Simulation summary

r²SCAN+D4 predicts that Ge2SeTe (No. 160) has a formation energy per atom of -0.1 eV atom⁻¹.

r2SCAN gives F15Hg8O4Sb3 (No. 1) a formation energy per atom of -1.7 eV atom⁻¹.

r2SCAN gives Hg3SiTeZr (No. 129) a formation energy per atom of -0.4 eV atom⁻¹.

r2SCAN gives magnesium difluoride (No. 137) a formation energy per atom of -3.7 eV atom⁻¹. When MgF2 (P42/mnm) is measured, the formation enthalpy is -1124.2 kJ/mol (298 K).

r2SCAN gives Cl8MgNa6 Suzuki phase a formation energy per atom of -2.1 eV atom⁻¹.

HSE06 gives FHMg (No. 65) a formation energy per atom of -1.9 eV atom⁻¹.

r2SCAN predicts that RbTaO3 (Amm2) has a formation energy per atom of -2.8 eV atom⁻¹.

r2SCAN gives GaZn2 (No. 187) a formation energy per atom of 0.1 eV atom⁻¹.

r²SCAN+rVV10 predicts that BaBe2Cl6 (No. 1) has a formation energy per atom of -2.1 eV atom⁻¹.

r2SCAN predicts that Hf3PdTa4 (No. 123) has a formation energy per atom of -0.1 eV atom⁻¹.

r2SCAN gives diberyllium carbide (No. 225) a formation energy per atom of -0.3 eV atom⁻¹. In experiments on Be2C (Fm-3m), the formation enthalpy is -28 kcal/mol (cubic).

r2SCAN predicts that H3NPdRa3 (No. 176) has a formation energy per atom of -0.5 eV atom⁻¹.